r²SCAN gives Ga2Ca3Sb4 (space group #15) a Sb-site bond length averaged over the 2 nearest neighbours of 2.676 Å.

r2SCAN+D3(BJ) predicts that SbOCl2Br (space group #12) has a Sb-site bond length averaged over the 2 nearest neighbours of 1.927 Å.